{"formula": "silicon monovacancy near the interface of SiO2 with the (110) face of silicon", "case": "1.0 Å deep in the Si from interface 1, site with 1 O and 3 Si bonds", "xc": "HISS", "remark": "one site in one model; shallow levels aren't counted; includes a wider rearrangement of the stack", "preferred charge state for a Fermi level at the Si valence-band edge [e]": 1, "q(EF = EC), Si [e]": -1}